DFT results

Formula; Symmetry; Method; Formation energy [eV/atom]
AlPt₃Ti₂; Cmmm; DFT-r2SCAN; -1.00
Pt₃Ir₃V₂; P6̄m2; DFT-r2SCAN; -0.47